Calculated properties

CaO6Sn2Sr (Amm2, #38) was studied in DFT (r2SCAN), where its highest zone-center phonon frequency of the computed cell equals 687.9 cm⁻¹ and its mixing enthalpy with respect to Cmcm CaSnO3 and Cmcm SrSnO3 equals 5.752 meV atom⁻¹.
Within DFT-PBEsol, KNa3O10S4 (Pm, #6) is found to have a highest zone-center phonon frequency of the computed cell of 1206 cm⁻¹.
Within MACE-MPA-0 (machine-learned potential), AsPb4Sb3Sr2 (Cm, #8) is found to have a highest zone-center phonon frequency of the computed cell of 143.2 cm⁻¹.
AgAlCaTe3 (P1, #1) was studied in DFT (r2SCAN), where its highest zone-center phonon frequency of the computed cell equals 322.5 cm⁻¹ and its directionally averaged hole effective mass (harmonic mean) equals 0.533 m_0.
Ba2Bi3 (C2/m) was studied in PET-MAD-S 1.6 (machine-learned potential), where its highest zone-center phonon frequency of the computed cell equals 104.0 cm⁻¹.
Within hybrid DFT (HSE06), Ga2S2Se2Zn (C2, #5) is found to have a highest zone-center phonon frequency of the computed cell of 342.4 cm⁻¹ and a mixing enthalpy with respect to I-42m ZnGa2Se4 and I-42m ZnGa2S4 of 4.022 meV atom⁻¹.
Within DFT-PBEsol, GaO6ScW (P-31c, #163) is found to have a highest zone-center phonon frequency of the computed cell of 802.4 cm⁻¹.
Within SevenNet-l3i5 (machine-learned potential), CaCrOSe (Pmn21, #31) (remark: doubtful: it relaxed to a cell whose proportions differ from the given one's by over 8%) is found to have a highest zone-center phonon frequency of the computed cell of 419.9 cm⁻¹.
FePdSc2 (P4/mmm, #123) was studied in PET-OMat-S (machine-learned potential), where its highest zone-center phonon frequency of the computed cell equals 314.4 cm⁻¹.
Ca3F8Pb (Pm-3m, #221) was studied in hybrid DFT (HSE06), where its highest zone-center phonon frequency of the computed cell equals 393.9 cm⁻¹ and its mixing enthalpy with respect to Fm-3m CaF2 and Fm-3m PbF2 equals 19.67 meV atom⁻¹.
Within DFT (r2SCAN), Fe2O6Sr (P-31m, #162) (remark: not the ground state) is found to have a highest zone-center phonon frequency of the computed cell of 694.8 cm⁻¹ and a largest local spin magnetic moment μ_spin of 2.384 Bohr magnetons.
HgPbSe2 (P-4m2, #115) was studied in PET-OMAD-S (machine-learned potential), where its highest zone-center phonon frequency of the computed cell equals 153.9 cm⁻¹ and its mixing enthalpy with respect to F-43m HgSe and F-43m PbSe equals 21.99 meV atom⁻¹.
Within MACE-MPA-0 (machine-learned potential), BaCaO6SrW (I-4, #82) is found to have a highest zone-center phonon frequency of the computed cell of 778.5 cm⁻¹.
Within rVV10, CuCl3 (C2/m) (-1.2% uniaxial strain along [001]) is found to have a highest zone-center phonon frequency of the computed cell of 270.5 cm⁻¹, a largest local spin magnetic moment μ_spin of 0.681 Bohr magnetons, a strain-induced change in total energy of 0.224 meV atom⁻¹ and a uniaxial stress (tension positive) of -0.280 GPa.
Ca2OS5 (C2, #5) was studied in Hartree-Fock, where its highest zone-center phonon frequency of the computed cell equals 887.2 cm⁻¹.
Within DFT-PBEsol, Mg5ZnS2Se2Te2 (P1) is found to have a highest zone-center phonon frequency of the computed cell of 335.0 cm⁻¹, a mixing enthalpy with respect to Cm Zn3SSeTe and Cm Mg3SSeTe of 15.31 meV atom⁻¹ and a directionally averaged hole effective mass (harmonic mean) of 0.665 m_0.
CuS (Fm-3m) was studied in PET-MAD-S 1.6 (machine-learned potential), where its highest zone-center phonon frequency of the computed cell equals 297.4 cm⁻¹.
N3TaZr2 (C2/m, #12) was studied in PET-OMAD-S (machine-learned potential), where its highest zone-center phonon frequency of the computed cell equals 561.5 cm⁻¹.
Within hybrid DFT (HSE06), Cs2S3SeSn2Sr (Cm, #8) is found to have a highest zone-center phonon frequency of the computed cell of 294.4 cm⁻¹ and a mixing enthalpy with respect to C2/m Cs2SrSn2Se4 and C2/m Cs2SrSn2S4 of 0.635 meV atom⁻¹.
chalcopyrite AlCuS2 (I-42d, #122) was studied in DFT (r2SCAN), where its highest zone-center phonon frequency of the computed cell equals 442.0 cm⁻¹.
Within AM05, zinc-blende MgS is found to have a highest zone-center phonon frequency of the computed cell of 340.2 cm⁻¹.
Pb3Se2SnTe2 (Fmm2, #42) was studied in DFT-PBEsol, where its highest zone-center phonon frequency of the computed cell equals 116.4 cm⁻¹ and its mixing enthalpy with respect to Pmm2 Pb2SeTe and Pmm2 Sn2SeTe equals 2.884 meV atom⁻¹.
antiperovskite Cr3NPt was studied in DFT (r2SCAN) (remark: doubtful), where its highest zone-center phonon frequency of the computed cell equals 662.2 cm⁻¹.
Within DFT-PBEsol, ClF4Li (I-4, #82) is found to have a highest zone-center phonon frequency of the computed cell of 595.2 cm⁻¹.
Within PET-OMat-S (machine-learned potential), TaW2C2 (C2/m) is found to have a highest zone-center phonon frequency of the computed cell of 685.5 cm⁻¹.
Within DFT-PBEsol, Ag2O (P42/mnm, #136) is found to have a highest zone-center phonon frequency of the computed cell of 414.9 cm⁻¹.
Within r2SCAN+rVV10, F3Mo (C2/m, #12) is found to have a highest zone-center phonon frequency of the computed cell of 691.7 cm⁻¹.
Within hybrid DFT (HSE06), Au3H3La3P2Sb (R3, #146) is found to have a highest zone-center phonon frequency of the computed cell of 1244 cm⁻¹.
Within DFT-PBEsol, Ca5Ge2MgO2 (Imm2, #44) is found to have a highest zone-center phonon frequency of the computed cell of 389.5 cm⁻¹.
MgTe (Fm-3m) was studied in DFT-PBEsol, where its highest zone-center phonon frequency of the computed cell equals 179.4 cm⁻¹.
Within MACE-MPA-0 (machine-learned potential), Ag2Ba4CCo2N (I4/mmm, #139) is found to have a highest zone-center phonon frequency of the computed cell of 731.4 cm⁻¹.
Ga2La2Se3Te (Pm, #6) was studied in hybrid DFT (HSE06), where its highest zone-center phonon frequency of the computed cell equals 215.2 cm⁻¹ and its mixing enthalpy with respect to Pmc21 LaGaSe2 and Pmc21 LaGaTe2 equals 4.289 meV atom⁻¹.